DFT results

With r2SCAN+rVV10, we obtain for one Pb atom on substrate-free graphene with a hexagonal six-atom vacancy whose 6 undercoordinated edge atoms are exchanged for N (at its adsorption site) (remark: this method missed its lab check) a distance from the sheet's mid-plane of 0.00 Å.

Calculations on a vacancy–tin defect pair (V_Ga–Sn_In) in IGZO (P2/m) (ordered cation arrangement, most stable geometry at each charge q) with DD-r2SCAN (remark: its two charges lie on unlike sites or axes; not checked against measurements) yield a transition level above valence band (-1/-2) of 2.00 eV, a pressure coefficient of the transition level's height above the valence band (-1/-2) of -3 meV/GPa and a pressure coefficient of the transition level's depth below the conduction band (-1/-2) of 26 meV/GPa.

With rev-vdW-DF2//r2SCAN+rVV10, we obtain for the reaction [C4H10O3P]H* + Ru(EtCp)2 → [C4H10O3P]Ru(EtCp)* + EtCpH (Ru(EtCp)2 = bis(ethylcyclopentadienyl)ruthenium) at a full inhibitor layer of butylphosphonic acid (bound by BuPO3H2 + OH* → PC4H10O3* + H2O; 3.3 per nm²) on amorphous HfO2 film surface with an areal OH density of 6.7/nm² (surface cell area 1.19 nm²) (remark: not checked against measurements; one patch of a glass that a learned potential made) a reaction energy (from the separated reactants to the adsorbed products) of 1.07 eV and a reaction energy (from the separated reactants to the separated products) of 1.86 eV.

Calculations on the decomposition SiICH2CHCH2* → SiCH2CHCH2* + I* over Si-terminated PtSi(011), indexed with b < a < c with harmonic transition-state theory on r2SCAN+rVV10//rev-vdW-DF2 (remark: the same calculation in rev-vdW-DF2 missed its lab check on barriers) yield a log10 of the forward rate constant in s⁻¹ (200 °C) of 7.9, a log10 of the forward rate constant in s⁻¹ (300 °C) of 8.8, a log10 of the forward rate constant in s⁻¹ (400 °C) of 9.3 and a log10 of the backward rate constant in s⁻¹ (300 °C, per site at unit coverages) of 6.1.

With ωB97M-V//ωB97X-D3(BJ), we obtain for the gas-phase dissociation ZnCl(NMe2) → ZnCl + NMe2 (remark: not checked against measurements) a bond dissociation energy at 0 K of 2.82 eV.

Calculations on the product complex of the gas-phase reaction Hf(CH3O)(MeCp)2(CH3) + Si(OH)(NH2)3 → Hf(OSi(NH2)3)(MeCp)2(CH3) + CH3OH (singlet; second reactant: a molecular model of a silanol on nitride; surface modeled: silicon nitride) with r2SCAN-D4//ωB97X-D3(BJ) (remark: not checked against measurements) yield an enthalpy at 298 K relative to the separated reactants of -55.3 kJ/mol.

Calculations on the dissociation of adsorbed HCN into adsorbed CH and N on F-precovered Ru(0001) (7.9 F atoms per nm²) (supercell area of 1.02 nm²) with harmonic transition-state theory on r2SCAN+rVV10//rev-vdW-DF2 (remark: the same calculation in rev-vdW-DF2 missed its lab check on clean surfaces' barriers; the layer rearranges into a higher form than its reference, and a lower one may exist; the barrier may be too low, as DFT didn't follow the whole path; any barrier to entering the layer is left out) yield a log10 of the reaction probability per collision from the gas (300 °C, if the layer doesn't block it) of 0.0.

Calculations on CH3N(CH)CH on Ni(111) with rev-vdW-DF2 yield a net Bader charge on the adsorbate of -0.46 e, a work function change on adsorption (one adsorbate per 0.85 nm²) of -1.26 eV and a highest harmonic wavenumber of the adsorbate of 3050 cm-1.

With ωB97M-V//ωB97X-D3(BJ), we obtain for dissociative ionization of gas-phase WSCl4 by electron impact to give WSCl3⁺ + Cl + 2e⁻ (remark: not checked against measurements) a thermochemical threshold energy at 0 K of 10.58 eV.

Calculations on an O atom (bonded to 3 In at 2.03 to 2.07 Å) (the lower in coupling of 2 such) in amorphous In2O3 (defect-free, quenched sample 2) with DFT (r2SCAN) (remark: such values missed their lab check; a learned potential made the glass) yield a quadrupole coupling C_Q of ¹⁷O of 4.73 MHz and a field-gradient asymmetry η of 0.84.

With DLPNO-CCSD(T)/CBS//B3LYP-D4 plus ωB97M-V/SMD solvation, we obtain for the aqueous cleavage of the Si-H bond of Si(SiH3)(NH2)(OH)-H (a cluster model of silicon with nitrogen) by OH⁻ (plus 3 explicit H2O, etchant conc. 1 M, proceeding associatively) (remark: this method missed its lab check; the change with temperature is unreliable) a log10 of the Eyring rate per bond in s⁻¹ (80 °C, 1 mol/L of etchant) of 4.4.

With RPBE ΔSCF on r2SCAN+rVV10 geometries, we obtain for an N atom (bonded to N, and to Si and 2 Ti of the surface; one of 2 alike) of intact adsorbed N2 on bare TiSi2 (001) substrate (C54 phase) (coverage 0.64 × 10¹⁴ cm⁻²) (remark: its lab check passed, but had no case like this; the thin slab distorts; the surface is metastable, as it has a lower form; a bond of the surface opens) a core-level N 1s binding energy (from the Fermi level, calibrated to one measured line) of 398.10 eV.

Calculations on an Al atom (bonded to 3 C, and to O of the surface) of intact adsorbed AlMe3 on amorphous SiO2 with 4.1 OH per nm² (coverage 0.69 per nm²) with r2SCAN ΔSCF on r2SCAN+rVV10 geometries (remark: not checked against measurements; one small patch, and a learned potential made the glass; the surface is metastable, as it has a lower form; at best metastable, as a reacted form is lower) yield a core-level Al 2p3/2 binding-energy shift (relative to Al bonded to 3 C in gaseous AlMe3) of -1.64 eV, an initial-state part of the Al 2p3/2 shift (relative to Al bonded to 3 C in gaseous AlMe3) of -0.84 eV and a final-state (screening) part of the Al 2p3/2 shift (relative to Al bonded to 3 C in gaseous AlMe3) of -0.80 eV.

Calculations on a germanium substitutional on nitrogen (Ge_N) in wurtzite gallium(III) nitride (total magnetic moment 2 μB for q = +3 and 3 μB for q = +2) with hybrid DFT (HSE06) (remark: one charge is never the lowest (negative U); the same atoms are lower as another defect; the spin is unsure; a lower electronic state was found; the carrier changes its orbital on the way; one vibration describes it poorly; such barriers missed their lab check, and real ones can be far lower) yield a classical capture barrier from the configuration-coordinate curves (hole capture at charge +2) of 0.29 eV.

Calculations on a free-standing 1.32 nm thick (111) film of rhodium metal (Fm-3m) (6 ML, T = 300 K, I ∥ [1-21]) with DFT (r2SCAN) (remark: not checked against measurements; magnetic here, unlike the bulk, perhaps spuriously; functionals differ widely on its moments) yield a ballistic conductance per width of 30.7 G₀/nm, a ballistic conductance per cross-sectional area of 1.80 ×10¹⁵ S/m², a ratio to the bulk's ballistic conductance per area of 0.782, a ratio to the bulk's conductivity (at the same constant relaxation time) of 0.650 and a share of the ballistic conductance in the majority spin channel of 47 %.

Calculations on the reaction RuF2(NH2)(g) + e⁻ → RuF2⁺(g) + NH2(g) + 2e⁻ with r2SCAN-D4//ωB97X-D3(BJ) (remark: not checked against measurements; a ground state's spin is unsure) yield a thermochemical threshold energy at 0 K of 12.37 eV.

With r2SCAN+rVV10, we obtain for atomic N adsorbed on fluorinated rutile TiO2(110), with 5.2 terminal F and 5.2 bridging F per nm² (coverage of 0.87 × 10¹⁴ cm⁻²) (remark: not checked against measurements; depends on the slab's thickness; the surface is metastable, as it has a lower form) an adsorption energy (negative if bound) of -0.33 eV and an adsorption energy (against half a free N2 molecule) of 4.46 eV.

With HSE06 on r2SCAN geometries, we obtain for a Ga atom (neighbours O at 1.81, 1.83 and 1.89 Å; nearest metal In at 2.97 Å; 1.86 Å from the defect) with the most spin in its sphere at an O vacancy (charge +1; the missing O was bonded to 3 In and 1 Ga; nearest metals Ga at 1.9 Å, In at 2.1 Å, In at 2.4 Å, In at 2.5 Å and In at 3.7 Å) in amorphous In-Ga oxide (In:Ga = 3:1) (remark: a learned potential made the glass; this form is never the stable one in HSE06) a net s spin on the atom (in its PAW sphere) of 0.052 electrons, a net p spin on the atom (in its PAW sphere) of 0.073 electrons and a net d spin on the atom (in its PAW sphere) of 0.014 electrons.

With r2SCAN+rVV10//rev-vdW-DF2, we obtain for the reaction Ni(tmeda)Cl2* + SiCl3* → Ni(tmeda)Cl* + SiCl4* on Ni-terminated δ-Ni2Si(100) (axes b < a < c) (tmeda: tetramethylethylenediamine) (remark: the same calculation in rev-vdW-DF2 missed its lab check; only an estimate, as no saddle converged; further bonds break past the saddle) an activation barrier from the separately adsorbed reactants of 0.55 eV.

With DFT (r2SCAN), we obtain for interstitial F next to interstitial O in diamond cubic Si (Fd-3m) (charge -1, Cs symmetry, atom: the defect's O, with 2 Si as neighbours) an on-site force constant (stiffest axis, with all other atoms held) of 45.2 eV/Å², an on-site force constant (middle axis, with all other atoms held) of 13.6 eV/Å² and an on-site force constant (softest axis, with all other atoms held) of 1.84 eV/Å².

Calculations on oxygen vacancy (V_O) in the vicinity of the Al2O3/Ge(001) interface (depth 3.4 Å in a-Al2O3 from interface 2, the lower face of Ge(001), with 3 Al nearest neighbours) with HISS (remark: one site in one model; a nearby site is lower; a lower state of another sort isn't counted; includes a wider rearrangement of the stack; not converged with the cell's size; a lower structure may be missing; the same calculation in HSE06 missed its lab check) yield an effective correlation energy U (charge +1) of -0.37 eV.

Calculations on Sb on N's site at the coherent twin boundary on (111) in boron nitride (F-43m) (rotational twin, defect charge q = 0) with HSE06 on r2SCAN geometries (remark: not checked against measurements) yield a segregation energy (on the site nearest the fault plane, negative if bound) of -0.291 eV.

With DFT (r2SCAN), we obtain for an As dangling bond with mixed Al/Ga/In back bonds (one of each) near the As-terminated In0.5Ga0.5As(001)/Al2O3 interface (1.1 Å into the In0.5Ga0.5As from interface 1, the upper As-terminated (001) face of In0.5Ga0.5As against Al2O3, total charge 0, reaction: among the atoms of As• + HF, a step that breaks F-H and forms As-H) (remark: one path at one site in one model; not checked against measurements) an energy of the initial state relative to the neutral dangling bond alone and HF in the gas of -0.01 eV, an energy of the final state relative to the neutral dangling bond alone and HF in the gas of -0.73 eV and a reaction energy from separated reactants to separated products of 0.42 eV.

Calculations on a freestanding ZrO2 membrane with (100) faces and 3 cation layers, derived from the antipolar orthorhombic Pbca polymorph (hkl relative to a 10.1 Å × 5.3 Å × 5.1 Å cell, unpassivated) with LDA on r2SCAN+rVV10 geometries (remark: not checked against measurements) yield an energy of the crystal that it was cut from relative to the bulk monoclinic (P21/c) phase of 26.4 meV per cation.

Calculations on wurtzite AlN with Mg on 25% of the cation sites and Ge on 25% of the cation sites (stress-free, one quasi-random Al24Mg12Ge12N48 cell, single domain) with r2SCAN+rVV10 yield a clamped-ion piezoelectric constant e33 of -0.49 C/m², an internal-strain part of the piezoelectric constant e33 of 1.76 C/m² and a clamped-ion elastic constant C33 of 432 GPa.

Calculations on the Al/Sc-terminated Al3Sc(111) surface with adsorbed Al(N(CH3)2)2Br with r2SCAN+rVV10//rev-vdW-DF2 (remark: the same calculation in rev-vdW-DF2 missed its lab check on binding energies) yield a harmonic free energy of adsorption at 10 Pa (200 °C) of -0.69 eV, a harmonic free energy of adsorption at 10 Pa (300 °C) of -0.37 eV and a harmonic free energy of adsorption at 10 Pa (400 °C) of -0.06 eV.

Calculations on a freestanding Hf0.5Zr0.5O2 membrane with (010) faces and 8 cation layers, derived from the polar oIII polymorph (Pca2_1) (polar axis c, Hf and Zr in alternate planes, in-plane lattice relaxed, with areas as cut, bare) with HSE06 on r2SCAN+rVV10 geometries (remark: not checked against measurements; the k-mesh can miss a band edge) yield an ionisation energy (mean of both faces) of 8.15 eV, an electron affinity (mean of both faces) of 2.92 eV and a calculated band gap (counting any surface states) of 5.24 eV.

With rev-vdW-DF2, we obtain for SiHF* → SiF* + H* on the Si-terminated NiSi2(111) surface (remark: this method missed its lab check) an activation barrier from the adsorbed reactant of 0.42 eV.

Calculations on Ge on P's site at the P core of the 30° Shockley partial in indium(III) phosphide (F-43m) (Burgers vector 1/6⟨112⟩, line along ⟨110⟩, glide plane (111), core structure: glide set, with its core atoms paired along the line, one defect per 16.7 Å of line) with HSE06 on r2SCAN geometries (remark: not checked against measurements) yield a most stable charge state (at the core, Fermi level at mid-gap) of -1 e, a most stable charge state (in the bulk, Fermi level at mid-gap) of -1 e and a transition level above the bulk valence band (0/-1, in the bulk) of 0.22 eV.

Calculations on gaseous NiF (name: nickel monofluoride) with B2GP-PLYP-D3(BJ)//ωB97X-D3(BJ) (remark: not checked against measurements; not a one-electron transition, so may not be a spectrum's first strong band) yield a vertical electron affinity of 0.75 eV.

Calculations on the reaction 1/2 F2(g) → F(surface) on initially bare Al(111), after adsorbing 29.0 F per nm² (0.83 nm² cell) with RPBE//r2SCAN+rVV10 (remark: r2SCAN+rVV10 missed its lab check; a rebuilt layer, which a real surface needn't reach) yield a mean reaction energy (from zero up to this coverage) of -4.34 eV and a mean reaction energy (from 21.8 per nm² up to this coverage) of -4.82 eV.

Calculations on an adlayer of atomic O on Si-terminated Mo5Si3(110) (1.01 nm² cell) with rev-vdW-DF2 (remark: the surface itself rearranges; lies above a mixture of thinner and denser layers in rev-vdW-DF2) yield a work function (13.9 per nm²) of 5.70 eV, a mean Bader charge per adsorbate (13.9 per nm²) of -1.48 e, a work function (15.9 per nm²) of 5.53 eV and a mean Bader charge per adsorbate (15.9 per nm²) of -1.48 e.